DFT results

crystal  symmetry  system  functional  result
Pr6N3S4Br  Pnma  (101) surface, ending in Pr over Pr2NS2Br  r²SCAN  outward shift δz of outer Pr atoms with respect to mid-slab -0.22 Å
AuCuCaSi2  #119  (112) surface plane, Si termination above CaCuAu  r²SCAN  outward shift δz of outer Si atoms with respect to mid-slab 0.10 Å
C10H10N8Ni  #2  (110) surface plane, H termination above half a layer of C6H4N6, C, HN, C, H, Ni, H, N, CHN, H, CH, C3HN2, C3HN2, CH, H, CHN, N, H, Ni, H, C, HN, C, H, C6H4N6, H, C and N  r²SCAN+rVV10  outward shift δz of outer H atoms with respect to mid-slab -0.30 Å
Al2Ir2NiFeZr2  #115  (001) surface plane, half a layer of NiIr termination above ZrAl  r²SCAN  outward shift δz of outer Ni atoms with respect to mid-slab -0.29 Å; outward shift δz of outer Ir atoms with respect to mid-slab -0.25 Å
In2Sr3Ge  #63  (021) surface plane, In termination above Sr and In  r²SCAN  outward shift δz of outer In atoms with respect to mid-slab -0.04 Å
ZnRh2V  #47  (011) surface plane, VZn termination above 2 Rh  r²SCAN  outward shift δz of outer Zn atoms with respect to mid-slab 0.13 Å; outward shift δz of outer V atoms with respect to mid-slab -0.10 Å
MoO3-II  #11  (001) surface plane, O termination above Mo  r²SCAN+rVV10  outward shift δz of outer O atoms with respect to mid-slab 0.01 Å
rock-salt PbTe  Fm-3m  (210) surface, ending in half a plane of PbTe over PbTe  r²SCAN+rVV10  outward shift δz of outer Pb atoms with respect to mid-slab -0.20 Å; outward shift δz of outer Te atoms with respect to mid-slab 0.01 Å
HfScSb  #129  (100) surface plane, HfScSb termination above HfScSb  r²SCAN  outward shift δz of outer Sc atoms with respect to mid-slab -0.07 Å; outward shift δz of outer Hf atoms with respect to mid-slab 0.03 Å; outward shift δz of outer Sb atoms with respect to mid-slab 0.11 Å
Au3YCa2  #65  (130) surface plane, half a layer of Au termination above Au and Ca2Y  r²SCAN  outward shift δz of outer Au atoms with respect to mid-slab -0.27 Å
Ag2K3F7  #68  (110) surface plane, F termination above F, K and F  r²SCAN  outward shift δz of outer F atoms with respect to mid-slab -0.39 Å
MoScO4  #60  (110) surface plane, O termination above Mo  r²SCAN+U  outward shift δz of outer O atoms with respect to mid-slab 0.12 Å
L12 AlCu3  -  (110) surface plane, half a layer of CuAl termination above 2 Cu  r²SCAN  outward shift δz of outer Al atoms with respect to mid-slab -0.12 Å; outward shift δz of outer Cu atoms with respect to mid-slab -0.15 Å
Ba2SrO3  Immm  (103) surface, ending in O over Ba2SrO  r²SCAN  outward shift δz of outer O atoms with respect to mid-slab -0.20 Å
MoTi7N8  #225  (110) surface plane, half a layer of Ti4N4 termination above Ti3MoN4  r²SCAN  outward shift δz of outer N atoms with respect to mid-slab -0.09 Å; outward shift δz of outer Ti atoms with respect to mid-slab -0.24 Å
NP-SnPtLa  -  (001) surface plane, La termination above PtSn  r²SCAN  outward shift δz of outer La atoms with respect to mid-slab -0.21 Å
CrTaP  #62  (210) surface plane, P termination above Ta  r²SCAN  outward shift δz of outer P atoms with respect to mid-slab 0.01 Å
UTe4Br5  #2  (011) surface plane, Te termination above Te, Te (out of Te2Br), Te, Te, TeBr (out of Te2Br), TeBr, Te and 2 Br  r²SCAN+rVV10  outward shift δz of outer Te atoms with respect to mid-slab -0.25 Å
Ni2Co3O8  C2/m  (110) surface, ending in O over O and Ni  r²SCAN  outward shift δz of outer O atoms with respect to mid-slab 0.04 Å
MnSr2Sb2  #62  (100) surface plane, half a layer of Sb termination above 2 Sb and Mn  r²SCAN+rVV10  outward shift δz of outer Sb atoms with respect to mid-slab 0.15 Å
tetra-auricupride (AuCu)  -  (100) surface plane, half a layer of Au termination above Cu  r²SCAN  outward shift δz of outer Au atoms with respect to mid-slab -0.08 Å
SrV2O(PO4)2  Pnma  (001) surface, ending in O over O and VO2P  r²SCAN+U  outward shift δz of outer O atoms with respect to mid-slab 0.11 Å
W3Mo  Immm  (101) surface, ending in half a plane of Mo over W  r²SCAN  outward shift δz of outer Mo atoms with respect to mid-slab -0.18 Å
Ti3ZrPb4O12  #107  (100) surface plane, half a layer of Pb4O4 termination above ZrTi3O8  r²SCAN  outward shift δz of outer O atoms with respect to mid-slab -0.14 Å; outward shift δz of outer Pb atoms with respect to mid-slab -0.09 Å